DFT results

r2SCAN-D4/SMD//B3LYP-D4 predicts that F⁻-mediated splitting of SiH(GeH3)2-GeH3 (SiGe model cluster) at its Si–Ge bond under aqueous conditions (3 additional explicit water molecules, 1 M etchant, associative pathway, not the lowest path found) (remark: this method missed its lab check; rough, as a constrained structure stands in for a saddle; ωB97M-V's barriers for Ge and SiGe are far above those from measured etch rates) has a Gibbs free energy barrier at 25 °C (largest rise from the reactants or any preceding minimum) of 93.0 kJ/mol.
DFT (PBEsol) gives the band of the Hf-N stretch of N bonded to two C and Hf (mixed with the skeletal bend at N bonded to two C and Hf; the lower in wavenumber of 2 such; 2 modes per cell) at the reacting site before the step O-H* + O-Hf(NEtMe)3* → (O)2Hf(NEtMe)2* + HNEtMe (earlier: Hf(NEtMe)4 binds at O-H and loses NEtMe as HNEtMe) on amorphous SiO2 surface carrying 4.1 × 10¹⁴ OH/cm² (computational cell 1.5 nm² in area) (remark: not checked against measurements; one small patch, and a learned potential made the glass) an infrared band strength per cell for out-of-plane polarisation of 2.9 km/mol.
a collision-limit estimate on r2SCAN-D4//PBE0-D3(BJ) gives the gas-phase reaction MoCl5(NHMe) → MoCl5 + NHMe (remark: not checked against measurements) an upper limit of log10 k∞ (k∞ in s⁻¹) at 200 °C of 1.5, an upper limit of log10 k∞ (k∞ in s⁻¹) at 300 °C of 4.5 and an upper limit of log10 k∞ (k∞ in s⁻¹) at 400 °C of 6.6.
HSE06 on r2SCAN geometries predicts that an O atom (bonded to 1 In and 2 Ga; 3.58 Å from the defect) at interstitial H (charge +1; as a hydroxyl; nearest metals Zn at 2.4 Å, Ga at 2.5 Å, Ga at 2.6 Å, In at 2.8 Å and In at 3.0 Å) in InGaZnO4 in a low-density amorphous state at 4.75 g/cm³ (remark: such values missed their lab check; a learned potential made the glass; includes a lasting rearrangement of the glass) has a ¹⁷O quadrupole coupling constant (C_Q) of -5.96 MHz.
RPBE//rev-vdW-DF2 gives the reaction IrH(PF3)4(g) + Al(C2H5)3(g) → IrAl(s) + 4 PF3(g) + 3 C2H4(g) + 2 H2(g) (remark: this method missed its lab check, putting depositions too far uphill) a ZPE-uncorrected reaction energy (electronic energies only) of 2.20 eV, a thermodynamic driving force as ΔG of reaction at 200 °C, each gas at 1 bar of -3.19 eV, a thermodynamic driving force as ΔG of reaction at 300 °C, each gas at 1 bar of -4.16 eV and a thermodynamic driving force as ΔG of reaction at 400 °C, each gas at 1 bar of -5.12 eV.
r2SCAN meta-GGA predicts that an O atom (bonded to 2 Ga and 1 Zn at 1.81 to 1.95 Å) in amorphous In-Ga-Zn oxide (In:Ga:Zn = 4:2:3) (defect-free, quenched sample 1) (remark: such values missed their lab check; a learned potential made the glass) has a ¹⁷O quadrupole coupling constant (C_Q) of 4.27 MHz and an asymmetry parameter of the nuclear quadrupole interaction of 0.72.
optB88-vdW//rev-vdW-DF2 gives NH3 on Si-terminated TaSi2(10-12) (remark: the same calculation in rev-vdW-DF2 missed its lab check on binding energies) a G_ads (harmonic), 10 Pa, 200 °C of 0.33 eV, a G_ads (harmonic), 10 Pa, 300 °C of 0.56 eV and a G_ads (harmonic), 10 Pa, 400 °C of 0.79 eV.
RPBE gives Cu substituting for Si at the coincidence interface of Si-terminated CoSi2(111) with β-Si3N4(0001) (one solute atom per 0.49 nm², matched at 4:1 surface cells, rotated by 0°, Si3N4 strained by -1.2% and -1.2%) (remark: not checked against measurements; an idealized interface, with no sites tried inside the Si3N4) a lowest segregation energy, referenced to a substitutional site in bulk CoSi2 (negative values favour segregation) of -0.41 eV.
r2SCAN+rVV10//rev-vdW-DF2 predicts that the reaction Ru(CO)2* → Ru(CO)* + CO* on Ru(10-15) (remark: this method puts whole depositions too far uphill) has an energy change of the surface reaction, each species adsorbed on its own of -0.30 eV.
ωB97M-V//ωB97X-D3(BJ) predicts that the gas-phase dissociative ionization e⁻ + SnEt2Cl2 → SnEt2Cl⁺ + Cl + 2 e⁻ (remark: not checked against measurements) has a minimum energy thermochemically required for the reaction at 0 K of 10.84 eV.
a collision-limit estimate on r2SCAN-D4//PBE0-D3(BJ) predicts that the gas-phase reaction [GaF3]2 → 2 GaF3 (remark: not checked against measurements) has an upper limit of log10 k∞ (k∞ in s⁻¹) at 200 °C of -1.1, an upper limit of log10 k∞ (k∞ in s⁻¹) at 300 °C of 2.2 and an upper limit of log10 k∞ (k∞ in s⁻¹) at 400 °C of 4.6.
PBE0-D3(BJ)//ωB97X-D3(BJ) predicts that the gas-phase ion-pair formation e⁻ + GaMe2(iBu) → GaMe(iBu)⁺ + CH3⁻ + e⁻ (remark: not checked against measurements) has a minimum energy thermochemically required for the reaction at 0 K of 8.82 eV.